Mo3Si in Pm-3n, Cl trapped at a vacancy of Mo, Cl next to 6 Mo and 3 Si by PBEsol on rescaled r2SCAN geometries (remark: not checked against measurements) => Eb of interstitial Cl to the vacancy (no ZPE, Eb > 0 for attraction) 5.91 eV, trapping energy of interstitial chlorine at the vacancy (positive if trapping is favourable, including r2SCAN zero-point energy) 5.94 eV